First-principles data

Compound	Symmetry	Case	Method	Remark	Result
ScAl3Si2O10	Pnn2	-	HSE06	-	calculated band gap 6.78 eV
AgCuAl	Cc, No. 9	-	PET-OMat-S (machine-learned potential)	without LO-TO splitting	maximum zone-center phonon frequency (no LO-TO splitting) 301 cm⁻¹
KLa2NbO6	C2/m, No. 12	-2% biaxial strain in the (001) plane	r2SCAN	without LO-TO splitting	maximum zone-center phonon frequency (no LO-TO splitting) 798 cm⁻¹
Ca4Pt	Pm-3m, No. 221	-	r2SCAN+SOC	-	D(E) averaged from about 0.2 eV below to about 0.2 eV above EF 0.645 states/eV per atom
Y2Ir2Ag	Immm, No. 71	-	LAK	doubtful: it includes the strain energy of another functional's geometry	heat of formation -0.69 eV/atom
Y3PdZn2	P-3m1, No. 164	-	LDA	-	D(E) averaged from about 0.2 eV below to about 0.2 eV above EF 0.566 states/eV per atom
NiTeSe	Pmn2_1, No. 31	-	HSE06	-	calculated band gap 0.00 eV
SrPt3Ga2	P6/mmm, No. 191	-	HSEsol+SOC	without LO-TO splitting	maximum zone-center phonon frequency (no LO-TO splitting) 253 cm⁻¹